Calculations on Th6Sb3AsP2 (C2/m) with r2SCAN+rVV10 yield a cell volume per atom of 28.7 Å³/atom. Calculations on Ir$_{2}$LaP$_{2}$ (I4/mmm) with r2SCAN meta-GGA yield a CIE 1976 lightness of 74, a CIELAB red-green coordinate a* of 0.00, a b* coordinate in CIELAB colour space of 9 and a C*$_{ab}$ of 9. With r2SCAN meta-GGA, we obtain for DyKSiS$_{4}$ (P2$_{1}$) an effective hole mass parallel to b of 0.94 mₑ, a hole effective mass along a direction 8° from [10−1] of 2.8 mₑ and a hole effective mass along a direction 9° from [101] of 9.6 mₑ. With r2SCAN+rVV10, we obtain for In$_{2}$CdBr$_{4}$ (Pbam) an energy above the hull (EAH) of 21 meV/atom, a cohesive energy E$_{c}$ of 2.65 eV per atom and a ρ of 4.92 g/cm3. With r2SCAN meta-GGA, we obtain for Zn$_{5}$NiZr (P4/mmm) (remark: metallic, and in good metals electrons carry most of the heat) a B/G of 1.98, a longitudinal wave speed c$_{L}$ of 5.01 km/s, a transverse elastic wave velocity v$_{t}$ of 2.75 km/s, a mean acoustic wave velocity of 3.07 km/s, a Debye temperature of 366 K and a κ$_{min}$ of 0.94 W/(m K). With r2SCAN meta-GGA, we obtain for Zn$_{2}$Sc$_{6}$CN (Fm-3m) (remark: metallic, and in good metals electrons carry most of the heat) a B/G of 1.66, a longitudinal wave speed c$_{L}$ of 6.88 km/s, a transverse elastic wave velocity v$_{t}$ of 3.98 km/s, a mean acoustic wave velocity of 4.41 km/s, a Debye temperature of 506 K and a κ$_{min}$ of 1.2 W/(m K). With r2SCAN meta-GGA, we obtain for LuEuGe$_{4}$N$_{7}$ (P6$_{3}$mc) a shortest Ge–N bond length of 1.81 Å, a shortest Lu–N bond length of 2.28 Å and a shortest Eu–N bond length of 2.92 Å. Calculations on NbBiSe$_{2}$ (R-3m) with r2SCAN meta-GGA yield a magnitude of the Nb quadrupole coupling constant of 57.6 MHz, a highest ν$_{NQR}$(Nb) of 9.61 MHz, a V$_{zz}$(Se) of 8.10 ×10²¹ V/m² and a quadrupole asymmetry parameter for selenium of 0.00.